First-principles data

* Zr3AlC2 MAX phase (P63/mmc): r²SCAN enthalpy of formation -0.85 eV atom⁻¹
* BiRuO4 (No. 14): r²SCAN with the gap of HSE06, with independent particles extinction coefficient k of the film at 248 nm 1.14, optical constant n of the film at a wavelength of 248 nm 2.27
* Ho2HgPb3 (No. 65): r²SCAN V/N 26.7 Å³ per atom
* VMo2Re (Immm): r²SCAN enthalpy of formation -0.18 eV atom⁻¹
* tetragonal caesium azide (No. 140): r²SCANh net spin moment 0.00 Bohr magnetons per atom
* NaAlTe2 (No. 140): ensemble Monte Carlo (on r²SCAN's valleys corrected by HSE06) (remark: with the atoms held under strain) electron v_avg from x = 0 to 50 nm under an applied field of 100 kV/cm 1.30 10⁷ cm/s, electron drift velocity vd at E = 100 kV/cm 0.92 10⁷ cm/s
* Ni34Tc3O40 (I4/mmm): Boltzmann equation in r²SCAN+U (remark: without scattering by spins) average lattice thermal conductivity at 300 K (r2SCAN+U) 15.6 W/(m·K)
* MgZn2Te3 (No. 9): Boltzmann equation in r²SCAN highest-to-lowest directional ratio of lattice thermal conductivity κl at 300 K obtained by solving the BTE with r2SCAN force constants 1.10, smallest principal value of the lattice thermal conductivity tensor at 300 K calculated with the r²SCAN functional 11.6 W/(m·K), mean ratio of phonon line width to phonon frequency at 300 K (DFT-BTE, r2SCAN) 0.98 %, isotropic average of the lattice thermal conductivity tensor at 300 K (Boltzmann transport, r2SCAN meta-GGA) 12.03 W/(m·K)
* Mg2Cd3Se5 (No. 36), temperature: 300: r²SCAN+rVV10 c-axis lattice thermal conductivity at 300 K from the Boltzmann transport equation with r2SCAN 3.89 W/(m·K)
* BaMo2O4(PO4)2 (P21/c): DD-r²SCANH with spin-orbit coupling DD-r2SCANH minimum direct gap minus fundamental gap 0.07 eV
* Ba2TeI2 (No. 164): r²SCAN+rVV10 net spin moment 0.00 Bohr magnetons per atom
* Ti8ON3 (201) surface (No. 65): r²SCAN surface energy per unit area 2.43 J/m2
* Zr4AlN2 (No. 194): r²SCAN V/N 16.4 Å³ per atom
* cubic perovskite lanthanum aluminum oxide: r²SCAN r2SCAN high-frequency relative permittivity 4.45; vs expt.: LaAlO3 (phase not stated): electronic permittivity 4
* Hf5Sn3C (10-10) surface (No. 193): r²SCAN surface energy per unit area 1.45 J/m2
* K2SnTe3 (No. 64): HSE06 calculated Eg 1.64 eV
* Os2TaAl (No. 225): r²SCAN shear modulus μ 163 GPa, Young's modulus 412 GPa
* K8As2Te (No. 166): r²SCAN+rVV10 enthalpy of formation -0.66 eV atom⁻¹
* SrPbTeO6 (No. 149): r²SCAN net spin moment 0.00 Bohr magnetons per atom
* Cu2CdSiSe4 (No. 121), temperature: 300, bands: hse06, carriers: holes, doping: 19: derived from AMSET without the carriers' screening of phonons (r²SCAN's bands fitted to HSE06's, with spin-orbit coupling), and from the phonons' Boltzmann equation (r²SCAN) ZT_max (p-type, T = 300 K, calculated κph) 0.087
* Cu2GaAlSe4 (I-4): r²SCAN's bands fitted to HSE06's (with spin-orbit coupling) bandgap of the input band structure (HSE06 with SOC) 1.74 eV
* Ti3Si2 (P4/mbm): r²SCAN calculated density 4.38 g/cc, decomposition energy ΔEd (compound minus competing phases) 13 meV/atom, cohesive energy per atom 5.46 eV atom⁻¹, density of states at the Fermi energy 0.75 per eV per atom
* Sr3Ge4O12 (Im-3m): r²SCAN compression modulus 183 GPa
* tetraboron carbide (B4C) (No. 8), temperature: 300: HSE06 lattice thermal conductivity along the most conductive direction at 300 K from the Boltzmann transport equation with HSE06 190.06 W/(m·K), orientation-averaged phonon thermal conductivity at 300 K excluding phonon-isotope scattering (BTE with the HSE06 hybrid functional) 201.87 W/(m·K), HSE06-BTE ratio of four-phonon to total scattering for heat-conducting modes at T = 300 K 0.9 %, HSE06 BTE mean free path Λ50 at 50% thermal conductivity accumulation at 300 K 458.2 nm, aa component of the lattice thermal conductivity tensor at 300 K (phonon Boltzmann equation, DFT-HSE06) 168.09 W/(m·K), lattice thermal conductivity along the b axis at 300 K from the Boltzmann transport equation with HSE06 173.60 W/(m·K); vs expt.: B4C (B4C type, R-3m): thermal conductivity 27 W/(m K)